Calculated properties

Q: What does PBEsol give for Ti_Ni in NiAl2O4 (nickel(II) aluminate) (No. 141) (1 in every 4 substituted)?
A: The lattice parameter along the a axis is 5.716 Å, the unit cell dimension c is 8.150 Å, the avg. dopant–NN distance (4 neighbors) is 1.880 Å and the per-atom volume change ΔV/V_0 is 1.371 %.

Q: What does r2SCAN give for Mg_Mo in Mo2C (molybdenum hemicarbide) (No. 162) (1 in every 18 substituted)?
A: The lattice parameter along the a axis is 5.212 Å, the unit cell dimension c is 4.777 Å, the avg. dopant–NN distance (3 neighbors) is 2.179 Å and the per-atom volume change ΔV/V_0 is 0.366 %.

Q: What does r2SCAN give for Zn2AgSc (No. 216)?
A: The lattice parameter along the a axis is 6.425 Å.

Q: What does r2SCAN give for Bi_As (site 1 of 2) in Sc4As3Te (No. 194) (x_Bi = 16.7%)?
A: The lattice parameter along the a axis is 3.972 Å, the unit cell dimension c is 26.28 Å, the avg. dopant–NN distance (6 neighbors) is 2.961 Å and the per-atom volume change ΔV/V_0 is 3.605 %.